Computed values

HSE06 run on Cd2Zn3S2Se3 (space group R3m, rhombohedral), (11-20)-plane biaxial strain: +1% finished: lattice constant c = 50.78 Å, density = 4.925 g/cm³, mean distance to the nearest neighbour = 2.465 Å, shortest distance from Cd to its first shell of neighbours = 2.532 Å, longest distance from Cd to its first shell of neighbours = 2.657 Å, strain normal to the (11-20) plane = -0.817 %
r²SCAN run on ilmenite-type ZnGeO3, (11-20)-plane biaxial strain: -1.5% finished: lattice constant c = 13.64 Å, density = 6.386 g/cm³, mean distance to the nearest neighbour = 1.883 Å, shortest distance from O to its first shell of neighbours = 1.853 Å, longest distance from O to its first shell of neighbours = 1.993 Å, strain normal to the (11-20) plane = 1.101 %; vs observed: ZnGeO3 (ilmenite type, high-pressure phase, R-3): a = 4.957, c = 13.86 Å
r²SCAN run on Rb2PdF5 (space group P4/mmm), -2.4% biaxial strain in the (100) plane finished: lattice constant c = 4.119 Å, density = 4.153 g/cm³, mean distance to the nearest neighbour = 2.225 Å, shortest distance from Rb to its first shell of neighbours = 2.948 Å, longest distance from Rb to its first shell of neighbours = 3.062 Å, strain normal to the (100) plane = 1.281 %